DFT results

We ran DFT-PBEsol on a (100)-oriented BaCuGe<sub>3</sub> surface (I4mm) (thickness t = 6.8 Å) and found that its work function is 3.8 eV.

When Co<sub>4</sub>InSe<sub>8</sub> (F-43m) is calculated with HISS, the D(E) averaged from about 0.4 eV below to about 0.4 eV above E<sub>F</sub> is 0.295 states/eV per atom.

We ran DFT-r2SCAN on a neutral Sb vacancy in InSbTe<sub>2</sub> (P4/mmm) (relative to the pure elements, supercell of 32 atoms) (remark: doubtful) and found that its energy of formation is -0.4 eV.

We ran MS-PBEl on a Bi-on-Ni substitution in trinickel silicide (Pm-3m) (site fraction 1/24) (remark: doubtful: it includes the strain energy of another functional's geometry) and found that its substitution energy is 4.7 eV.